DFT results

According to r2SCAN meta-GGA, GeSiO4 (Cm, monoclinic) (Cm atomic arrangement with 75% mixed pairs) has a calculated band gap of 5.21 eV.
At the GGA-PBEsol level, Hf5In3 (Cmmm) shows a volume of 21.0 Å³/atom.
According to HSE06 hybrid DFT, La2Y3LuO9 (P3m1) has a calculated band gap of 5.56 eV.
According to GGA-PBEsol, Mn4FeAl2O (P-3m1, trigonal) has a lattice constant a of 2.630 Å, a lattice constant c of 14.70 Å, a density of 6.515 g/cm³ and a mean distance to the nearest neighbour of 2.306 Å.
At the r2SCAN meta-GGA level, HAlSeO5 (C2/c, monoclinic) shows a mean electron effective mass of 0.56 m_e.
At the SCAN level, CoNiP (P4/nmm, tetragonal) (under biaxial strain of +1.5% in the (100) plane) (remark: doubtful: the average over energy may be far from the value at the Fermi level itself, and can even change the other way) shows a density of states within about 0.2 eV of the Fermi level of 0.172 states/eV per atom.
According to GGA-PBEsol, Cr2MoZn12 (I4/m, tetragonal) has a volume of 14.0 Å³/atom.
According to DFT-LDA, Ag2CaSiS4 (Pmn21, orthorhombic) has a volume of 21.5 Å³/atom.
At the rev-vdW-DF2 level, TiSnPtS6 (R3, rhombohedral) (+2% biaxial strain parallel to (0001), zero out-of-plane strain) shows a mean electron effective mass of 1.16 m_e.
According to PET-OMat-S (machine-learned potential), Fe3Ni7 (C2/m, monoclinic) has a shear modulus (Hill average) of 89.44 GPa, a Young's modulus (Hill average) of 228.1 GPa, a Poisson's ratio (Hill average) of 0.275, a longitudinal speed of sound in a polycrystal of 5.758 km/s, a transverse speed of sound in a polycrystal of 3.208 km/s and an elastic Debye temperature of 477.5 K.
According to GGA-PBEsol, Au2CuSb (P4/mmm, tetragonal) (fixed Au2CuBi cell) has a mean Fermi velocity of 8.187 10⁵ m/s.
At the GGA-PBEsol level, HgZn3S4 (P3m1) shows a hole mass (harmonic mean over directions) of 0.394 m_e.
According to r2SCAN meta-GGA, TiB12 (Fm-3m, cubic) (fixed HfB12 cell) has a bulk modulus of 221 GPa.
At the LAK level, BiSeI (bismuth selenide iodide) (P21/m, monoclinic) (under biaxial strain of -1% in the (100) plane) shows a hole mass (harmonic mean over directions) of 2.358 m_e.
At the rVV10 level, VPt2SSe5 (P3m1, trigonal) (opposite spins on successive (0001) layers) shows a density of states within about 0.4 eV of the Fermi level of 0.427 states/eV per atom, a largest spin moment on one atom of 1.467 μB and an energy relative to the ferromagnetic start of -0.29 meV per V atom.
According to GGA-PBEsol, V2MoGe2 (P4/mbm, tetragonal) has a density of states within about 0.2 eV of the Fermi level of 0.938 states/eV per atom, a shear modulus (Hill average) of 90.66 GPa, a Young's modulus (Hill average) of 235.5 GPa, an elastic constant C11 of 309.9 GPa, an elastic constant C12 of 180.5 GPa and an elastic constant C13 of 138.8 GPa.
At the rev-vdW-DF2 level, PdGa2F8 (C2/m, monoclinic) (remark: doubtful) shows a volume of 12.2 Å³/atom.
According to r2SCAN meta-GGA, Ag8Sn (I4/mmm, tetragonal) has a formation energy of 0.01 eV/atom.
According to PET-MAD-S 1.6 (machine-learned potential), Cd2SSe (P3m1, trigonal) has a formation energy of -0.79 eV/atom.
According to GGA-PBEsol, PdNiSn (P4/nmm, tetragonal) has a volume of 15.6 Å³/atom.
At the HSE06 hybrid DFT level, InGaAl2BAs5 (Cm, monoclinic) shows a volume of 21.7 Å³/atom.
According to r2SCAN meta-GGA, ScNbNi4Al2 (P-6m2, hexagonal) has a formation energy of -0.53 eV/atom.
At the SevenNet-l3i5 (machine-learned potential) level, Sr2Mg2ZnAu3Ga4 (Cm, monoclinic) shows a formation energy of -0.51 eV/atom.
According to r2SCAN meta-GGA, Al5NAs2Sb2 (R3m, rhombohedral) (fixed Ga5NAs2Sb2 cell) has a calculated band gap of 0.00 eV.